Simulation summary

compound  symmetry  system  method  result
V3Mo2  R-3m  -1.5% uniaxial strain along [11-20]  DFT-PBEsol  density of states within about 0.2 eV of the Fermi energy 0.820 states/eV per atom; strain energy 1.691 meV atom⁻¹; axial stress under uniaxial loading (tensile positive) -2.889 GPa
CuAgSb2S4  Pmn21  -  DFT-HSE06  calculated E_gap 1.65 eV
monoclinic Cl4 O2 Pu1 Rb2  C2/m  (001) in-plane biaxial strain of +1.6%  DFT-HSE06  calculated E_gap 2.87 eV
PbSn4Te5  I4/m  -  PET-OMat-S (machine-learned potential)  VRH shear modulus G 20.06 GPa; Hill Young's modulus E_H 51.08 GPa; ν_H 0.274; polycrystalline longitudinal sound velocity 3.132 km/s; aggregate shear-wave velocity V_S 1.748 km/s; θ_D from the mean sound velocity 179.9 K
tetragonal Ge1 In4 Sc5  P4/mmm  (110) in-plane biaxial strain of -3%  DFT-r2SCAN  perpendicular strain ε_⊥ along the (110) normal 2.320 %
Sr4CaCu  P4/mmm  -  PET-OMAD-S (machine-learned potential)  cell volume per atom 40.3 Å3/atom
rhombohedral Ga2 K2 S3 Se1  R3m  at the lattice parameters of Tl2Ga2S3Se  r2SCAN+D3(BJ)  density of states within about 0.2 eV of the Fermi energy 0.849 states/eV per atom
monoclinic Pt5 Ru1  C2/m  under 16 GPa  DFT (LDA)  calculated E_gap 0.00 eV